Computed values

Crystal  Symmetry  Method  Result
C3H6N4O5  P21/c, #14  r2SCAN+rVV10  calculated minimum direct band gap 3.95 eV
CsBiCr2O8  C2/m  DFT-HSE06  calculated minimum direct band gap 3.17 eV; calculated fundamental gap including spin–orbit effects 2.61 eV; calculated Eg^dir (with SOC) 3.08 eV
AlAuV  P4/nmm, #129  DFT-r2SCAN  worst-axis resistivity scaling figure of merit ρ0 × λ 85.5 ×10⁻¹⁶ Ω m²
As2O9Zn4  P21/c, #14  r2SCAN + spin-orbit coupling  spin splitting ΔEVB 0.00 meV; VB spin-splitting coefficient α 0.00 eV Å; energy separation of the spin-split conduction bands 0.00 meV; coefficient α of the linear-in-k spin splitting in the conduction band 0.00 eV Å
KInBr3  P-3  r2SCAN+rVV10  ratio of bulk modulus to shear modulus 2.22; longitudinal sound velocity 2.64 km s⁻¹; transverse sound velocity 1.40 km s⁻¹; average speed of sound 1.56 km s⁻¹; Debye temperature θD 145 K; glass limit of κ_lat 0.29 W/m-K
Ce4Ga2O4S5  P1, #1  DFT-HSE06  calculated band gap Eg 0.2 eV
CuRhSr3  P21/m, #11  DFT-r2SCAN  R(450 nm) 49 %; R(550 nm) 51 %; R(633 nm) 50 %; R(650 nm) 49 %
Ga7Zn  Fm-3m, #225  DFT-r2SCAN  unscreened Drude plasma energy 11.24 eV; lowest plasmon frequency 13.74 eV; −ε′/ε″ (633 nm) 3.6; solar absorptance αs (opaque) 7 %; visible light transmittance of a 10 nm film 8 %; absorptive part ε2 of the interband dielectric function averaged from 800 to 2500 nm 90